DFT results

formula, space group, case, theory, remark, substitution energy E_sub [eV]
Y2IrPd3Ga4, P-4m2, "Al substituting for Ga (site 2 of 3), 1 in 12", r2SCAN+SOC, doubtful: it includes the strain energy of another functional's geometry, -0.23
hafnium titanium gallium antimonide (Hf3Ti7Ga3Sb3), P-62m, "In_{Sb} center, 1/6 substitution", DFT-r2SCAN, -, 1.24
cubic diamond (carbon), -, "Ga_{C} center, 1/54 substitution", SCAN, doubtful: it includes the strain energy of another functional's geometry, 8.76
Ba-Ca-Pd compound BaCa3Pd, I4mm, "Au_{Pd} center, 1/5 substitution", r2SCAN+rVV10, -, -0.29